* a free-standing (110) film of 4 cation layers cut from non-polar orthorhombic (Pbcn) Hf0.5Zr0.5O2, indexed on a 5.0 × 5.7 × 5.2 Å cell, Hf and Zr in alternate planes, with 3 H2O taken up on each face per 39 Å² cell: one-shot HSE06 on r²SCAN+rVV10 orbitals and geometries (remark: not checked against measurements) energy of the uncleaved crystal above the bulk monoclinic phase (space group P21/c) 82.6 meV per cation